Computed values

When ordered In0.6Al0.4P in C2/m, #12 is calculated with PET-OMat-S (machine-learned potential), the ΔE_f is -0.11 eV/atom.
We ran PET-OMat-S (machine-learned potential) on ordered Cd0.2Zn0.8S0.4Se0.6 in Imm2, #44 and found that its cell volume per atom is 23.4 Å^3/atom.
When ordered SnSe0.8Te0.2 in I4/mmm, #139 is calculated with PET-OMat-S (machine-learned potential) (remark: without LO-TO splitting), the maximum zone-center phonon frequency (no LO-TO splitting) is 138 cm^-1.
We ran LDA on In3S4 in P-43m (remark: without LO-TO splitting) and found that its maximum zone-center phonon frequency (no LO-TO splitting) is 281 cm^-1.